First-principles data

Within HSE06, V(Ge) in alpha-quartz germanium oxide (total magnetic moment 1 μB for q = -1 and 0 μB for q = -2, metastable configuration at q = -1) (remark: one charge is never the lowest (negative U); from an extrapolated curve; such values missed their lab check) is found to have an energy released on relaxing charge state -1 from the equilibrium geometry of charge state -2 to its own of 2.13 eV.